With r2SCAN, we obtain for Y$_{5}$Ge$_{3}$S (space group P6$_{3}$/mcm, No. 193) a mean Bader charge (Y) of 1.60 e, a mean Bader charge (Ge) of -2.16 e and a mean Bader charge (S) of -1.53 e.
Calculations on Pd$_{2}$TaAl (space group P4/mmm, No. 123) with r2SCAN yield a shear modulus of 77.9 GPa, a Young's modulus of 207 GPa, a Poisson ratio of 0.33, a density of 11.6 g/cm³, a hydrostatic bulk modulus of 199 GPa and a universal anisotropy index of 0.79.